DFT results

crystal & space group & theory & remark & ΔH_mix relative to ScPb (Pnma) and ZrPb (Pnma) [meV atom⁻¹] \\
\hline
Zr₅Sc₃Pb₈ & Cm, #8 & MS-B86bl & doubtful: it includes the strain energy of another functional's geometry & -1.800 \\